Computed values

[r2SCAN] near-interfacial V_O defect with one S atom added, a-Al₂O₃ on a-InGaZnO₄, depth in a-Al₂O₃ = 0.6 Å, relative to interface 1 (remark: one site in one model; a lower structure may be missing; not checked against measurements): binding energy (positive if bound) relative to a free S atom (Fermi level at the CBM of amorphous InGaZnO4) = 1.81 eV
[HSE06] oxygen-vacancy–sulfur complex near the amorphous SiO₂/amorphous InGaZnO₄ interface (model no. 2), depth in a-InGaZnO₄ = 2.3 Å, relative to interface 1 (remark: one site in one model; the defect moves or rebonds away from this site; an unsure charge correction; a lower structure may be missing; not checked against measurements): binding energy (positive if bound) relative to a free S atom (Fermi level at the CBM of amorphous InGaZnO4) = 3.10 eV
[HSE06] near-interfacial V_O defect with one S atom added, a-HfO₂ on a-In₃GaZn₂O₈, depth in a-HfO₂ = 0.1 Å, relative to interface 1 (remark: one site in one model; a lower structure may be missing; includes a wider rearrangement of the stack; not checked against measurements): binding energy (positive if bound) relative to a free S atom (charge +2 before and after) = 1.17 eV, binding energy (positive if bound) relative to a free S atom (Fermi level at the VBM of amorphous In3GaZn2O8) = 4.19 eV, binding energy (positive if bound) relative to a free S atom (Fermi level at mid-gap of amorphous In3GaZn2O8) = 1.93 eV
[HISS] near-interfacial V_O defect with one S atom added, a-Al₂O₃ on a-In₃GaZn₂O₈, depth in a-In₃GaZn₂O₈ = 0.4 Å, relative to interface 1 (remark: one site in one model; a lower structure may be missing; the passivant doesn't stay bonded at the defect; includes a wider rearrangement of the stack; an unsure charge correction; not checked against measurements): binding energy (positive if bound) relative to a free S atom (Fermi level at the VBM of amorphous In3GaZn2O8) = 7.36 eV, binding energy (positive if bound) relative to a free S atom (Fermi level at mid-gap of amorphous In3GaZn2O8) = 4.17 eV
[HISS] SiO₂ on (001) silicon, Si dangling bond (backed by three Si, a model of the Pb1 centre) with added S near the interface, depth in Si = 0.7 Å, relative to interface 2 (remark: one site in one model; the site was built around H, so may be tight; a lower structure may be missing; not checked against measurements): binding energy (positive if bound) relative to a free S atom (charge -1 before and after) = 3.63 eV, binding energy (positive if bound) relative to a free S atom (Fermi level at the CBM of Si) = 3.63 eV
[r2SCAN] near-interfacial V_O defect with one S atom added, a-Al₂O₃ on a-InGaZn₄O₇, depth in a-Al₂O₃ = 0.2 Å, relative to interface 1 (remark: one site in one model; a nearby site is lower; a lower state of another sort isn't counted; not checked against measurements): binding energy (positive if bound) relative to a free S atom (charge +1 before and after) = 3.52 eV
[HISS] Si₄O₅N₂ on (001) silicon, Si dangling bond (backed by three Si, a centre of the Pb family) with added S near the interface, depth in Si = 0.9 Å, relative to interface 1 (remark: one site in one model; the site was built around H, so may be tight; a lower structure may be missing; the passivant also bonds to other atoms; includes a wider rearrangement of the stack; not checked against measurements): binding energy (positive if bound) relative to a free S atom (charge +1 before and after) = 4.28 eV, binding energy (positive if bound) relative to a free S atom (Fermi level at the VBM of Si) = 4.22 eV, binding energy (positive if bound) relative to a free S atom (Fermi level at mid-gap of Si) = 3.51 eV
[HISS] O vacancy with added S near the interface of SiO2 on Si3N4, depth in a-Si₃N₄ = 0.2 Å, relative to interface 1 (remark: one site in one model; not checked against measurements): binding energy (positive if bound) relative to a free S atom (charge 0 before and after) = 4.17 eV, binding energy (positive if bound) relative to a free S atom (Fermi level at mid-gap of amorphous Si3N4) = 4.17 eV
[HSE06] an O vacancy with added S near the interface of amorphous HfO2 on amorphous InGaZn4O7, 0.2 Å into the amorphous HfO2 from interface 1 (remark: one site in one model; not checked against measurements): binding energy (positive if bound) relative to a free S atom (charge 0 before and after) = 5.50 eV